Calculated properties

transition-state theory on HSE06-D3(BJ)//r²SCAN+rVV10 run on amorphous SiO₂ surface bearing 4.1 OH groups per nm², reaction O-H* + MoOF4 → O-MoOF3* + HF at a full inhibitor layer of acetic acid (bound by AcOH + OH* → C2H3O2* + H2O; 3.4 per nm²), surface cell area 1.45 nm², p = 10 Pa (remark: not checked against measurements; one patch of a glass that a learned potential made; the slab has a lower form; with estimated vibrations) finished: log10 of the net rate per site in s⁻¹, ignoring competing reactions (250 °C) = -9.8, log10 of the net rate per site in s⁻¹, ignoring competing reactions (400 °C) = -7.8, log10 of the net rate per site in s⁻¹, ignoring competing reactions (550 °C) = -6.5
r²SCAN-D4//ωB97X-D3(BJ) run on gaseous Ge(tBu)Cl3, name: (tert-butyl)trichlorogermane (remark: not checked against measurements) finished: vertical ionization energy = 9.89 eV, adiabatic ionization energy = 9.14 eV, adiabatic electron affinity = 1.35 eV, anion vertical detachment energy = 2.84 eV
HSE06 on r²SCAN geometries run on a-In–Ga–Zn–O with cation ratio In:Ga:Zn = 2:2:1, In atom (bonded to 5 O at 2.02 to 2.44 Å), melt-quench model no. 8, without defects (remark: such values missed their lab check, which had only other elements; a learned potential made the glass) finished: quadrupole coupling C_Q of ¹¹⁵In = -360 MHz
rev-vdW-DF2 run on the reaction CH3C(CH)CH2* → CH3CCH* + CH2* on Cu(111) (remark: not checked against measurements) finished: reaction energy (each species adsorbed separately) = 1.06 eV
rev-vdW-DF2 run on the reaction SiH3Cl* → SiH2Cl* + H* on Si-terminated C54-TiSi2(111) precovered with 10.3 Cl per nm², 1.36 nm² cell (remark: the layer has a lower arrangement that the search missed; the surface itself rearranges; counts from the reactant's rearranged layer; the top may be too high, as its layer is in a higher form than the reactant's; may include a further rebuilding of the surface) finished: Si-H distance in the transition state (breaking bond) = 1.95 Å, magnitude of the transition state's imaginary frequency (rigid slab) = 433 cm-1, net Bader charge on the adsorbate in the transition state = -0.09 e, zero-point correction to the forward barrier = -0.08 eV
transition-state theory on r²SCAN-D4//PBE0-D3(BJ) run on gas-phase reaction GeMe3(OtBu) → GeMe3(OH) + Me2C=CH2 (remark: not checked against measurements) finished: log10 of the high-pressure rate constant in s⁻¹ (200 °C) = -10.7, log10 of the high-pressure rate constant in s⁻¹ (300 °C) = -6.4, log10 of the high-pressure rate constant in s⁻¹ (400 °C) = -3.4
r²SCAN (VASP) run on gallium monoarsenide (GaAs) [F4̄3m, no. 216], substitutional Bi on the As site at the (111) extrinsic stacking fault, defect charge of 0 (remark: not checked against measurements) finished: segregation energy (on the site nearest the fault plane, negative if bound) = -0.004 eV, segregation energy (on the lowest site near the fault, negative if bound) = -0.030 eV
r²SCAN on r²SCAN+rVV10 geometries run on uncovered (110) face of molybdenum, surface Mo atom (bonded to 10 Mo, and to Br of the adsorbate; level with the adsorbate-free surface's top heavy atom; one of 6 alike) beside reacted Br2 (split into 2 × Br (on Mo)), 0.89 nm⁻² coverage (remark: other products may be lower) finished: Bader charge of Mo (ground state) = 0.09 e, Bader charge of Mo (with the core hole, counting its charge) = -0.34 e
r²SCAN+rVV10 run on single Cu atom on Se-deficient freestanding monolayer InSe, one Se atom removed from the top surface (remark: not checked against measurements; a trap on the path costs more to leave; from below, a trap on the path costs more to leave; leaving the opening costs more) finished: barrier to pass through the sheet from where it lands (from above) = 0.78 eV, barrier to pass through the sheet from where it lands (from below) = 0.47 eV
rev-vdW-DF2 run on the reaction CH3Cl* → CH3* + Cl* on Si-terminated HfSi(210) (axes b < c < a) (remark: this method missed its lab check) finished: activation barrier from the adsorbed reactant = 0.70 eV, energy of the transition state relative to the gas-phase reactant = -0.09 eV
ωB97X-D3(BJ) run on first-order saddle point along the gas-phase silylation pathway from WOF₄ + Si₂H₆ to WO(SiH₃)F₃ + SiH₃F, reaction path with 2S+1 = 1 finished: Si-F distance (forming bond) = 3.11 Å, Si-F Mayer bond order (forming bond) = 0.03
PBEsol + defect scattering theory run on Al₆Re [Cmcm, no. 63], O in an interstitial position (remark: not checked against measurements; only the initial slope, as a whole at.% may add far less) finished: residual resistivity in the dilute limit (averaged over directions) = 19.4 μΩ cm per at.%